First-principles data

## KInSbH (R3m), (11-20) surface, 9.1 Å film
HSE results
E_surf: 0.38 J/m^2

## Pd3Te2 (Cmcm), (110) surface plane, 7.4 Å thick layer
r²SCAN results
E_surf: 0.65 J/m^2

## indium zinc sulfide (ZnIn2S4), cadmium incorporated on the indium sublattice (CdIn) (4-fold site) in a sheet, 1/8 substitution
r2SCAN+rVV10 results
remark: doubtful
electron work function: 5.82 eV

## Y4ScSe7 (Cm), sulfur incorporated on the selenium sublattice (SSe) (site 5 of 7), 1/21 substitution
MS-PBEl results
mean density of states in a window of roughly ±0.4 eV centred on EF: 0.202 states/eV per atom